Computed values

Crystal & Case & Functional & Remark & Result \\
\hline
O vacancy with added SH near the interface of amorphous Al$_{2}$O$_{3}$ on amorphous InGaZnO$_{4}$ & 0.2 Å into the a-InGaZnO$_{4}$ from interface 1 & HSE & one site in one model; a metastable level; the passivant doesn't stay bonded at the defect; an unsure charge correction; its depth differs with its charge; this method missed its lab check & transition level above valence band of amorphous InGaZnO4 (+4/+3) 1.24 eV \\
C on O's site with added H near the interface of amorphous SiO2 on amorphous InGaZnO4 & 6.7 Å into the amorphous InGaZnO4 from interface 2 & r²SCAN & one site in one model; one charge is only metastable; the glass itself may hold the carrier; the passivant doesn't stay bonded at the defect; includes a wider rearrangement of the stack; an unsure charge correction; the same calculation in HSE06 missed its lab check & transition level above valence band of amorphous InGaZnO4 (+5/+4) 2.07 eV \\